DFT results

ion-pair production in the gas phase (e + SiF2ClI → SiF2I⁺ + Cl⁻ + e) by ωB97M-V//ωB97X-D3(BJ) (remark: not checked against measurements) -> thermochemical threshold Eth(0 K) 9.30 eV
the gas-phase dissociative ionization e⁻ + SeCl(SMe) → SeCl + SMe⁺ + 2 e⁻ by r2SCAN-D4//ωB97X-D3(BJ) (remark: not checked against measurements) -> thermochemical threshold Eth(0 K) 11.53 eV
WBr3⁺ formation from gas-phase WOBr3 (e⁻ + WOBr3 → WBr3⁺ + O + 2e⁻) by ωB97M-V//ωB97X-D3(BJ) (remark: not checked against measurements; a ground state's spin is unsure) -> thermochemical threshold Eth(0 K) 14.99 eV
gas-phase dissociative ionization e⁻ + GeH2(py) → GeH(py)⁺ + H + 2 e⁻, py: pyridine by PBE0-D3(BJ)//ωB97X-D3(BJ) (remark: not checked against measurements) -> thermochemical threshold Eth(0 K) 8.65 eV
gas-phase dissociative electron attachment e⁻ + dmp → (CH3)2NCH2CHCH2 + H⁻, parent molecule: 3-dimethylaminopropyl radical by CCSD(T)//ωB97X-D3(BJ) (remark: not checked against measurements) -> thermochemical threshold Eth(0 K) 0.65 eV
gas-phase dissociative ionization e⁻ + Mg(NMe2)2 → Mg(NMe2) + NMe2⁺ + 2 e⁻ by B2GP-PLYP-D3(BJ)//ωB97X-D3(BJ) (remark: not checked against measurements; a ground state's spin is unsure; the ion is taken intact, though it has a lower isomer) -> thermochemical threshold Eth(0 K) 11.65 eV
AsCl2 + O⁻ channel of DEA to gaseous AsOCl2 by PBE0-D3(BJ)//ωB97X-D3(BJ) (remark: not checked against measurements) -> thermochemical threshold Eth(0 K) 1.88 eV
the gas-phase dissociative electron attachment e⁻ + GeMe2(CF3) → GeMe2 + CF3⁻ by PBE0-D3(BJ)//ωB97X-D3(BJ) (remark: not checked against measurements; a structure keeps a stray imaginary mode) -> thermochemical threshold Eth(0 K) 0.60 eV
gas-phase dissociative electron attachment e⁻ + MoCp2Me → MoCp2⁻ + CH3 by ωB97M-V//ωB97X-D3(BJ) (remark: not checked against measurements) -> thermochemical threshold Eth(0 K) 1.34 eV
electron-attachment-induced NH2 loss from gas-phase TeCl(NH2) giving TeCl⁻ by B2GP-PLYP-D3(BJ)//ωB97X-D3(BJ) (remark: not checked against measurements) -> thermochemical threshold Eth(0 K) 0.05 eV
the gas-phase dissociative electron attachment e⁻ + Al(CH2SiMe3)Cl2 → AlCl2⁻ + CH2SiMe3 by r2SCAN-D4//ωB97X-D3(BJ) (remark: not checked against measurements) -> thermochemical threshold Eth(0 K) 1.30 eV
the gas-phase dissociative ionization e⁻ + Fe(C4H6)(CO)3 → Fe(C4H6)(CO)2 + CO⁺ + 2 e⁻, ligand: butadiene by PBE0-D3(BJ)//ωB97X-D3(BJ) (remark: not checked against measurements; the double hybrid and the other functionals disagree; a ground state's spin is unsure) -> thermochemical threshold Eth(0 K) 15.72 eV
the gas-phase dissociative ionization e⁻ + BMeI2 → BMeI⁺ + I + 2 e⁻ by ωB97M-V//ωB97X-D3(BJ) (remark: not checked against measurements) -> thermochemical threshold Eth(0 K) 9.90 eV
the gas-phase dissociative ionization e⁻ + Cu(allyl) → Cu⁺ + allyl + 2 e⁻ by PBE0-D3(BJ)//ωB97X-D3(BJ) (remark: not checked against measurements) -> thermochemical threshold Eth(0 K) 9.66 eV
gas-phase electron-impact dissociative ionization e + Co(OAc)2 → Co(OAc)⁺ + OAc + 2e by r2SCAN-D4//ωB97X-D3(BJ) (remark: not checked against measurements) -> thermochemical threshold Eth(0 K) 11.82 eV
gas-phase dissociative ionization e⁻ + YH(OMe)2 → Y(OMe)2 + H⁺ + 2 e⁻ by PBE0-D3(BJ)//ωB97X-D3(BJ) (remark: not checked against measurements) -> thermochemical threshold Eth(0 K) 16.39 eV
gas-phase dissociative electron attachment e⁻ + IrCp(CO) → IrCp⁻ + CO by B2GP-PLYP-D3(BJ)//ωB97X-D3(BJ) (remark: not checked against measurements; a ground state's spin is unsure) -> thermochemical threshold Eth(0 K) 1.95 eV
gas-phase dissociative ionization e⁻ + AlHPh → AlPh + H⁺ + 2 e⁻ by B2GP-PLYP-D3(BJ)//ωB97X-D3(BJ) (remark: not checked against measurements) -> thermochemical threshold Eth(0 K) 15.51 eV
the gas-phase dissociative electron attachment e⁻ + SnH2(NH2)2 → SnH(NH2)2 + H⁻ by ωB97M-V//ωB97X-D3(BJ) (remark: not checked against measurements) -> thermochemical threshold Eth(0 K) 2.28 eV
ion-pair production in the gas phase (e + AlH2(SiH3) → AlH(SiH3)⁺ + H⁻ + e) by CCSD(T)//ωB97X-D3(BJ) (remark: not checked against measurements) -> thermochemical threshold Eth(0 K) 9.40 eV
gas-phase dissociative electron attachment e⁻ + Htfac → CH3C(O)CHC(CF2)OH⁻ + F, parent molecule: trifluoroacetylacetone (enol) by B2GP-PLYP-D3(BJ)//ωB97X-D3(BJ) (remark: not checked against measurements) -> thermochemical threshold Eth(0 K) 2.78 eV
gas-phase dissociative electron attachment e⁻ + WCp(CO)2(NO) → W(CO)2(NO) + Cp⁻ by PBE0-D3(BJ)//ωB97X-D3(BJ) (remark: not checked against measurements) -> thermochemical threshold Eth(0 K) 3.89 eV
gas-phase dissociative ionization e⁻ + tBuNH2 → (CH3)2CNH2 + CH3⁺ + 2 e⁻, parent molecule: tert-butylamine by r2SCAN-D4//ωB97X-D3(BJ) -> thermochemical threshold Eth(0 K) 13.18 eV
the gas-phase ion-pair formation e⁻ + MoO(OEt) → Mo(OEt)⁺ + O⁻ + e⁻ by ωB97M-V//ωB97X-D3(BJ) (remark: not checked against measurements) -> thermochemical threshold Eth(0 K) 12.16 eV
SbHBr⁺ formation from gas-phase SbH2Br (e⁻ + SbH2Br → SbHBr⁺ + H + 2e⁻) by r2SCAN-D4//ωB97X-D3(BJ) (remark: not checked against measurements) -> thermochemical threshold Eth(0 K) 11.01 eV
gas-phase ion-pair formation e⁻ + MoMe → Mo⁺ + CH3⁻ + e⁻ by PBE0-D3(BJ)//ωB97X-D3(BJ) (remark: not checked against measurements) -> thermochemical threshold Eth(0 K) 9.31 eV
ion-pair production in the gas phase (e + WCl2Br → WCl2⁺ + Br⁻ + e) by PBE0-D3(BJ)//ωB97X-D3(BJ) (remark: not checked against measurements) -> thermochemical threshold Eth(0 K) 8.58 eV
the gas-phase dissociative ionization e⁻ + SiMe2Br → SiMeBr + CH3⁺ + 2 e⁻ by r2SCAN-D4//ωB97X-D3(BJ) (remark: not checked against measurements) -> thermochemical threshold Eth(0 K) 12.65 eV
gas-phase dissociative electron attachment e⁻ + InH2(OiPr) → InH2 + OiPr⁻ by B2GP-PLYP-D3(BJ)//ωB97X-D3(BJ) (remark: not checked against measurements) -> thermochemical threshold Eth(0 K) 1.71 eV
the gas-phase dissociative ionization e⁻ + GeI4 → GeI3⁺ + I + 2 e⁻ by B2GP-PLYP-D3(BJ)//ωB97X-D3(BJ) (remark: not checked against measurements) -> thermochemical threshold Eth(0 K) 9.85 eV
gas-phase ion-pair formation e⁻ + AlCl2(OtBu) → AlCl2⁻ + OtBu⁺ (rearranged) + e⁻ by B2GP-PLYP-D3(BJ)//ωB97X-D3(BJ) (remark: not checked against measurements) -> thermochemical threshold Eth(0 K) 8.56 eV
the gas-phase dissociative electron attachment e⁻ + BHCl2 → BCl2 + H⁻ by PBE0-D3(BJ)//ωB97X-D3(BJ) (remark: not checked against measurements) -> thermochemical threshold Eth(0 K) 3.69 eV